Task: estimate the PBEsol + Boltzmann transport with a constant mean free path result for CaCu5-type SrCu5 (r²SCAN geometry) (remark: the same calculation in r2SCAN missed its lab check; a component's sign depends on the scattering that is assumed).
Answer: low-field ordinary Hall constant at 295 K for a field applied along the a direction (positive if hole-like) -0.240 ×10⁻¹⁰ m³/C, weak-field ordinary Hall constant at 295 K for a c-axis field (positive if hole-like) -2.56 ×10⁻¹⁰ m³/C and ordinary ⟨R_H⟩ (295 K, B → 0, orientation average) -1.01 ×10⁻¹⁰ m³/C

Q: What does PBEsol + Boltzmann transport with a constant mean free path give for B2 ScZn (Pm-3m, no. 221) (r²SCAN geometry) (remark: the same calculation in r2SCAN missed its lab check; the mean Hall coefficient's sign depends on the scattering that is assumed)?
A: The ordinary Hall effect (OHE) coefficient at 295 K (weak field, negative for electrons) is 1.24 ×10⁻¹⁰ m³/C.

Task: estimate the r2SCAN with spin–orbit coupling + Boltzmann transport with a constant mean free path result for CsCl-type YTl (Pm-3m, no. 221) (r²SCAN geometry) (remark: the same calculation in r2SCAN missed its lab check).
Answer: ordinary Hall effect (OHE) coefficient at 295 K (weak field, negative for electrons) -2.09 ×10⁻¹⁰ m³/C

Task: estimate the r2SCAN with spin–orbit coupling + Boltzmann transport with a constant relaxation time result for HfMoGe (Pnma, no. 62) (r²SCAN geometry, b < a < c setting) (remark: the same calculation in r2SCAN missed its lab check on Hall coefficients for a constant mean free path; a component's sign depends on the scattering that is assumed).
Answer: low-field ordinary Hall constant at 295 K for a field applied along the a direction (positive if hole-like) -2.06 ×10⁻¹⁰ m³/C, weak-field ordinary Hall coefficient at 295 K with the magnetic field along the b axis -8.96 ×10⁻¹⁰ m³/C, weak-field ordinary Hall constant at 295 K for a c-axis field (positive if hole-like) 1.22 ×10⁻¹⁰ m³/C and ordinary ⟨R_H⟩ (295 K, B → 0, orientation average) -3.27 ×10⁻¹⁰ m³/C

Q: What does PBEsol + Boltzmann transport with a constant mean free path give for BaCuP (P6_3/mmc, no. 194) (r²SCAN geometry) (remark: the same calculation in r2SCAN missed its lab check; the mean Hall coefficient's sign depends on the scattering that is assumed; so anisotropic that a polycrystal's value can lie far from the mean)?
A: The low-field ordinary Hall constant at 295 K for a field applied along the a direction (positive if hole-like) is -25.6 ×10⁻¹⁰ m³/C, the weak-field ordinary Hall constant at 295 K for a c-axis field (positive if hole-like) is 17.2 ×10⁻¹⁰ m³/C and the ordinary ⟨R_H⟩ (295 K, B → 0, orientation average) is -11.3 ×10⁻¹⁰ m³/C.

Task: estimate the HSE06 + Boltzmann transport with a constant mean free path result for D022 TaNi3 (I4/mmm) (r2SCAN structure) (remark: the same calculation in r2SCAN missed its lab check).
Answer: low-field ordinary Hall constant at 295 K for a field applied along the a direction (positive if hole-like) 1.18 ×10⁻¹⁰ m³/C, weak-field ordinary Hall constant at 295 K for a c-axis field (positive if hole-like) 0.233 ×10⁻¹⁰ m³/C and ordinary ⟨R_H⟩ (295 K, B → 0, orientation average) 0.865 ×10⁻¹⁰ m³/C

Q: What does r2SCAN with spin–orbit coupling + Boltzmann transport with a constant relaxation time give for Pd2In (Pnma, no. 62) (r²SCAN geometry, b < a < c setting) (remark: the same calculation in r2SCAN missed its lab check on Hall coefficients for a constant mean free path; the mean Hall coefficient's sign depends on the scattering that is assumed; so anisotropic that a polycrystal's value can lie far from the mean)?
A: The low-field ordinary Hall constant at 295 K for a field applied along the a direction (positive if hole-like) is 0.842 ×10⁻¹⁰ m³/C, the weak-field ordinary Hall coefficient at 295 K with the magnetic field along the b axis is -1.35 ×10⁻¹⁰ m³/C, the weak-field ordinary Hall constant at 295 K for a c-axis field (positive if hole-like) is 1.84 ×10⁻¹⁰ m³/C and the ordinary ⟨R_H⟩ (295 K, B → 0, orientation average) is 0.445 ×10⁻¹⁰ m³/C.

Task: estimate the PBEsol + Boltzmann transport with a constant relaxation time result for Chevrel-type CdMo6S8 (r²SCAN geometry) (remark: the same calculation in r2SCAN missed its lab check on Hall coefficients for a constant mean free path).
Answer: low-field ordinary Hall constant at 295 K for a field applied along the a direction (positive if hole-like) 0.843 ×10⁻¹⁰ m³/C, weak-field ordinary Hall constant at 295 K for a c-axis field (positive if hole-like) -9.67 ×10⁻¹⁰ m³/C and ordinary ⟨R_H⟩ (295 K, B → 0, orientation average) -2.66 ×10⁻¹⁰ m³/C

Task: estimate the r2SCAN with spin–orbit coupling + Boltzmann transport with a constant relaxation time result for BaPtCd2 (Cmcm, no. 63) (r2SCAN-relaxed structure, a < c < b) (remark: the same calculation in r2SCAN missed its lab check on Hall coefficients for a constant mean free path; a component's sign depends on the scattering that is assumed; so anisotropic that a polycrystal's value can lie far from the mean).
Answer: low-field ordinary Hall constant at 295 K for a field applied along the a direction (positive if hole-like) 3.62 ×10⁻¹⁰ m³/C, weak-field ordinary Hall coefficient at 295 K with the magnetic field along the b axis 4.05 ×10⁻¹⁰ m³/C, weak-field ordinary Hall constant at 295 K for a c-axis field (positive if hole-like) -0.071 ×10⁻¹⁰ m³/C and ordinary ⟨R_H⟩ (295 K, B → 0, orientation average) 2.53 ×10⁻¹⁰ m³/C

Task: estimate the HSE06 + Boltzmann transport with a constant relaxation time result for 3R-Nb2CS2 (r²SCAN geometry) (remark: the same calculation in r2SCAN missed its lab check on Hall coefficients for a constant mean free path; without dispersion, so weakly bound layers or chains may lie too far apart; the mean Hall coefficient's sign depends on the scattering that is assumed; so anisotropic that a polycrystal's value can lie far from the mean).
Answer: low-field ordinary Hall constant at 295 K for a field applied along the a direction (positive if hole-like) 2.25 ×10⁻¹⁰ m³/C, weak-field ordinary Hall constant at 295 K for a c-axis field (positive if hole-like) -2.33 ×10⁻¹⁰ m³/C and ordinary ⟨R_H⟩ (295 K, B → 0, orientation average) 0.722 ×10⁻¹⁰ m³/C

Q: What does r2SCAN with spin–orbit coupling + Boltzmann transport with a constant relaxation time give for TiRuP (P-62m, no. 189) (r²SCAN geometry) (remark: the same calculation in r2SCAN missed its lab check on Hall coefficients for a constant mean free path; a component's sign depends on the scattering that is assumed; so anisotropic that a polycrystal's value can lie far from the mean)?
A: The low-field ordinary Hall constant at 295 K for a field applied along the a direction (positive if hole-like) is -1.13 ×10⁻¹⁰ m³/C, the weak-field ordinary Hall constant at 295 K for a c-axis field (positive if hole-like) is 13.8 ×10⁻¹⁰ m³/C and the ordinary ⟨R_H⟩ (295 K, B → 0, orientation average) is 3.85 ×10⁻¹⁰ m³/C.

Task: estimate the LAK + Boltzmann transport with a constant mean free path result for YNiSn (Pnma, no. 62) (r²SCAN geometry, b < a < c setting) (remark: the same calculation in r2SCAN missed its lab check; so anisotropic that a polycrystal's value can lie far from the mean).
Answer: low-field ordinary Hall constant at 295 K for a field applied along the a direction (positive if hole-like) 5.32 ×10⁻¹⁰ m³/C, weak-field ordinary Hall coefficient at 295 K with the magnetic field along the b axis -0.603 ×10⁻¹⁰ m³/C, weak-field ordinary Hall constant at 295 K for a c-axis field (positive if hole-like) 3.08 ×10⁻¹⁰ m³/C and ordinary ⟨R_H⟩ (295 K, B → 0, orientation average) 2.60 ×10⁻¹⁰ m³/C

Q: What does r2SCAN + Boltzmann transport with a constant mean free path give for ZrCd (P4/nmm, no. 129) (r²SCAN geometry) (remark: this method missed its lab check; a component's sign depends on the scattering that is assumed)?
A: The low-field ordinary Hall constant at 295 K for a field applied along the a direction (positive if hole-like) is 4.01 ×10⁻¹⁰ m³/C, the weak-field ordinary Hall constant at 295 K for a c-axis field (positive if hole-like) is -0.188 ×10⁻¹⁰ m³/C and the ordinary ⟨R_H⟩ (295 K, B → 0, orientation average) is 2.61 ×10⁻¹⁰ m³/C.

Task: estimate the HSE06 + Boltzmann transport with a constant mean free path result for TiAl3-type TaPd3 (r²SCAN geometry) (remark: the same calculation in r2SCAN missed its lab check).
Answer: low-field ordinary Hall constant at 295 K for a field applied along the a direction (positive if hole-like) 2.28 ×10⁻¹⁰ m³/C, weak-field ordinary Hall constant at 295 K for a c-axis field (positive if hole-like) 1.41 ×10⁻¹⁰ m³/C and ordinary ⟨R_H⟩ (295 K, B → 0, orientation average) 1.99 ×10⁻¹⁰ m³/C

Q: What does PBEsol + Boltzmann transport with a constant mean free path give for V3B2 (P4/mbm, no. 127) (r²SCAN geometry) (remark: the same calculation in r2SCAN missed its lab check)?
A: The low-field ordinary Hall constant at 295 K for a field applied along the a direction (positive if hole-like) is 2.79 ×10⁻¹⁰ m³/C, the weak-field ordinary Hall constant at 295 K for a c-axis field (positive if hole-like) is 2.02 ×10⁻¹⁰ m³/C and the ordinary ⟨R_H⟩ (295 K, B → 0, orientation average) is 2.53 ×10⁻¹⁰ m³/C.

Task: estimate the r2SCAN with spin–orbit coupling + Boltzmann transport with a constant relaxation time result for D024 ZrPt3 (r²SCAN geometry) (remark: the same calculation in r2SCAN missed its lab check on Hall coefficients for a constant mean free path; a component's sign depends on the scattering that is assumed; so anisotropic that a polycrystal's value can lie far from the mean).
Answer: low-field ordinary Hall constant at 295 K for a field applied along the a direction (positive if hole-like) 29.2 ×10⁻¹⁰ m³/C, weak-field ordinary Hall constant at 295 K for a c-axis field (positive if hole-like) 85.9 ×10⁻¹⁰ m³/C and ordinary ⟨R_H⟩ (295 K, B → 0, orientation average) 48.1 ×10⁻¹⁰ m³/C

Q: What does LAK + Boltzmann transport with a constant relaxation time give for YNiB4 (I4/mmm) (r2SCAN structure) (remark: the same calculation in r2SCAN missed its lab check on Hall coefficients for a constant mean free path; a component's sign depends on the scattering that is assumed)?
A: The low-field ordinary Hall constant at 295 K for a field applied along the a direction (positive if hole-like) is 2.33 ×10⁻¹⁰ m³/C, the weak-field ordinary Hall constant at 295 K for a c-axis field (positive if hole-like) is -13.5 ×10⁻¹⁰ m³/C and the ordinary ⟨R_H⟩ (295 K, B → 0, orientation average) is -2.94 ×10⁻¹⁰ m³/C.

Q: What does PBEsol + Boltzmann transport with a constant relaxation time give for MgNi3B2 (P6_422, no. 181) (r²SCAN geometry) (remark: the same calculation in r2SCAN missed its lab check on Hall coefficients for a constant mean free path; so anisotropic that a polycrystal's value can lie far from the mean)?
A: The low-field ordinary Hall constant at 295 K for a field applied along the a direction (positive if hole-like) is 22.1 ×10⁻¹⁰ m³/C, the weak-field ordinary Hall constant at 295 K for a c-axis field (positive if hole-like) is -9.18 ×10⁻¹⁰ m³/C and the ordinary ⟨R_H⟩ (295 K, B → 0, orientation average) is 11.7 ×10⁻¹⁰ m³/C.

Task: estimate the r2SCAN + Boltzmann transport with a constant mean free path result for Lu3Ru2Ge3 (Cmcm, no. 63) (r2SCAN-relaxed structure, a < b < c) (remark: this method missed its lab check; so anisotropic that a polycrystal's value can lie far from the mean).
Answer: low-field ordinary Hall constant at 295 K for a field applied along the a direction (positive if hole-like) 4.39 ×10⁻¹⁰ m³/C, weak-field ordinary Hall coefficient at 295 K with the magnetic field along the b axis 7.48 ×10⁻¹⁰ m³/C, weak-field ordinary Hall constant at 295 K for a c-axis field (positive if hole-like) 8.38 ×10⁻¹⁰ m³/C and ordinary ⟨R_H⟩ (295 K, B → 0, orientation average) 6.75 ×10⁻¹⁰ m³/C

Task: estimate the r2SCAN with spin–orbit coupling + Boltzmann transport with a constant relaxation time result for ScAu4 (I4/m, no. 87) (r²SCAN geometry) (remark: the same calculation in r2SCAN missed its lab check on Hall coefficients for a constant mean free path; a component's sign depends on the scattering that is assumed).
Answer: low-field ordinary Hall constant at 295 K for a field applied along the a direction (positive if hole-like) 1.83 ×10⁻¹⁰ m³/C, weak-field ordinary Hall constant at 295 K for a c-axis field (positive if hole-like) -1.49 ×10⁻¹⁰ m³/C and ordinary ⟨R_H⟩ (295 K, B → 0, orientation average) 0.726 ×10⁻¹⁰ m³/C

Task: estimate the r2SCAN + Boltzmann transport with a constant mean free path result for skutterudite BaRu4Sb12 (r²SCAN geometry) (remark: this method missed its lab check; the mean Hall coefficient's sign depends on the scattering that is assumed; the bands' parts of the mean Hall coefficient nearly cancel, so unequal scattering could change even its sign).
Answer: ordinary Hall effect (OHE) coefficient at 295 K (weak field, negative for electrons) 8.03 ×10⁻¹⁰ m³/C

Q: What does HSE06 + Boltzmann transport with a constant mean free path give for HfSb2 (P4/nmm) (r2SCAN structure) (remark: the same calculation in r2SCAN missed its lab check; may not be converged; so anisotropic that a polycrystal's value can lie far from the mean)?
A: The low-field ordinary Hall constant at 295 K for a field applied along the a direction (positive if hole-like) is 4.68 ×10⁻¹⁰ m³/C, the weak-field ordinary Hall constant at 295 K for a c-axis field (positive if hole-like) is 2.65 ×10⁻¹⁰ m³/C and the ordinary ⟨R_H⟩ (295 K, B → 0, orientation average) is 4.00 ×10⁻¹⁰ m³/C.

Q: What does LAK + Boltzmann transport with a constant mean free path give for Zr5Pb3 (P6_3/mcm, no. 193) (r²SCAN geometry) (remark: the same calculation in r2SCAN missed its lab check; a component's sign depends on the scattering that is assumed)?
A: The low-field ordinary Hall constant at 295 K for a field applied along the a direction (positive if hole-like) is -2.95 ×10⁻¹⁰ m³/C, the weak-field ordinary Hall constant at 295 K for a c-axis field (positive if hole-like) is 6.73 ×10⁻¹⁰ m³/C and the ordinary ⟨R_H⟩ (295 K, B → 0, orientation average) is 0.274 ×10⁻¹⁰ m³/C.

Q: What does r2SCAN with spin–orbit coupling + Boltzmann transport with a constant relaxation time give for La3Al11 (Immm) (r2SCAN structure, axes a < b < c) (remark: the same calculation in r2SCAN missed its lab check on Hall coefficients for a constant mean free path; the mean Hall coefficient's sign depends on the scattering that is assumed)?
A: The low-field ordinary Hall constant at 295 K for a field applied along the a direction (positive if hole-like) is -2.46 ×10⁻¹⁰ m³/C, the weak-field ordinary Hall coefficient at 295 K with the magnetic field along the b axis is 1.68 ×10⁻¹⁰ m³/C, the weak-field ordinary Hall constant at 295 K for a c-axis field (positive if hole-like) is 0.826 ×10⁻¹⁰ m³/C and the ordinary ⟨R_H⟩ (295 K, B → 0, orientation average) is 0.016 ×10⁻¹⁰ m³/C.

Task: estimate the r2SCAN + Boltzmann transport with a constant mean free path result for A15 Mo3Os (Pm-3n, no. 223) (r²SCAN geometry) (remark: this method missed its lab check; the mean Hall coefficient's sign depends on the scattering that is assumed; the bands' parts of the mean Hall coefficient nearly cancel, so unequal scattering could change even its sign).
Answer: ordinary Hall effect (OHE) coefficient at 295 K (weak field, negative for electrons) 0.062 ×10⁻¹⁰ m³/C

Q: What does PBEsol + Boltzmann transport with a constant relaxation time give for KB6 (Pm-3m, no. 221) (r²SCAN geometry) (remark: the same calculation in r2SCAN missed its lab check on Hall coefficients for a constant mean free path)?
A: The ordinary Hall effect (OHE) coefficient at 295 K (weak field, negative for electrons) is 3.08 ×10⁻¹⁰ m³/C.

Task: estimate the LAK + Boltzmann transport with a constant relaxation time result for LuCuSb2 (P4/nmm) (r2SCAN structure) (remark: the same calculation in r2SCAN missed its lab check on Hall coefficients for a constant mean free path; the mean Hall coefficient's sign depends on the scattering that is assumed; so anisotropic that a polycrystal's value can lie far from the mean).
Answer: low-field ordinary Hall constant at 295 K for a field applied along the a direction (positive if hole-like) -4.04 ×10⁻¹⁰ m³/C, weak-field ordinary Hall constant at 295 K for a c-axis field (positive if hole-like) 0.661 ×10⁻¹⁰ m³/C and ordinary ⟨R_H⟩ (295 K, B → 0, orientation average) -2.47 ×10⁻¹⁰ m³/C

Q: What does HSE06 + Boltzmann transport with a constant mean free path give for ZrPdGe (Pnma, no. 62) (r²SCAN geometry, b < a < c setting) (remark: the same calculation in r2SCAN missed its lab check; its Fermi surface is small, so slight doping could change this greatly)?
A: The low-field ordinary Hall constant at 295 K for a field applied along the a direction (positive if hole-like) is -234 ×10⁻¹⁰ m³/C, the weak-field ordinary Hall coefficient at 295 K with the magnetic field along the b axis is 111 ×10⁻¹⁰ m³/C, the weak-field ordinary Hall constant at 295 K for a c-axis field (positive if hole-like) is 93.6 ×10⁻¹⁰ m³/C and the ordinary ⟨R_H⟩ (295 K, B → 0, orientation average) is -9.84 ×10⁻¹⁰ m³/C.

Q: What does r2SCAN + Boltzmann transport with a constant relaxation time give for LaRh3Si2 (P6/mmm, no. 191) (r²SCAN geometry) (remark: this method missed its lab check on Hall coefficients for a constant mean free path; so anisotropic that a polycrystal's value can lie far from the mean)?
A: The low-field ordinary Hall constant at 295 K for a field applied along the a direction (positive if hole-like) is 0.492 ×10⁻¹⁰ m³/C, the weak-field ordinary Hall constant at 295 K for a c-axis field (positive if hole-like) is -8.38 ×10⁻¹⁰ m³/C and the ordinary ⟨R_H⟩ (295 K, B → 0, orientation average) is -2.47 ×10⁻¹⁰ m³/C.

Q: What does PBEsol + Boltzmann transport with a constant relaxation time give for ZrTi2Ga4 (I4/mmm) (r2SCAN structure) (remark: the same calculation in r2SCAN missed its lab check on Hall coefficients for a constant mean free path; so anisotropic that a polycrystal's value can lie far from the mean)?
A: The low-field ordinary Hall constant at 295 K for a field applied along the a direction (positive if hole-like) is 2.80 ×10⁻¹⁰ m³/C, the weak-field ordinary Hall constant at 295 K for a c-axis field (positive if hole-like) is 3.60 ×10⁻¹⁰ m³/C and the ordinary ⟨R_H⟩ (295 K, B → 0, orientation average) is 3.06 ×10⁻¹⁰ m³/C.

Q: What does LAK + Boltzmann transport with a constant relaxation time give for KAu3Sn3 (Pmmn, no. 59) (r2SCAN-relaxed structure, a < b < c) (remark: the same calculation in r2SCAN missed its lab check on Hall coefficients for a constant mean free path)?
A: The low-field ordinary Hall constant at 295 K for a field applied along the a direction (positive if hole-like) is 3.18 ×10⁻¹⁰ m³/C, the weak-field ordinary Hall coefficient at 295 K with the magnetic field along the b axis is -1.36 ×10⁻¹⁰ m³/C, the weak-field ordinary Hall constant at 295 K for a c-axis field (positive if hole-like) is -2.67 ×10⁻¹⁰ m³/C and the ordinary ⟨R_H⟩ (295 K, B → 0, orientation average) is -0.282 ×10⁻¹⁰ m³/C.

Task: estimate the HSE06 + Boltzmann transport with a constant mean free path result for Nb5Ga4 (P6_3/mcm, no. 193) (r²SCAN geometry) (remark: the same calculation in r2SCAN missed its lab check; the mean Hall coefficient's sign depends on the scattering that is assumed).
Answer: low-field ordinary Hall constant at 295 K for a field applied along the a direction (positive if hole-like) 8.41 ×10⁻¹⁰ m³/C, weak-field ordinary Hall constant at 295 K for a c-axis field (positive if hole-like) -14.2 ×10⁻¹⁰ m³/C and ordinary ⟨R_H⟩ (295 K, B → 0, orientation average) 0.877 ×10⁻¹⁰ m³/C